Simulation summary

r2SCAN meta-GGA gives 3C-gallium(III) phosphide a bulk elastic modulus of 88 GPa. Experimentally, it has a bulk modulus of 88 GPa (293 K).